Compound, Symmetry, System, Functional, Remark, Energy of formation [eV]
ordered Si2.5Ge0.5C2, Cm, "neutral carbon vacancy (site 1 of 4), 30-atom cell, from the pure elements", PBE, doubtful, 2.72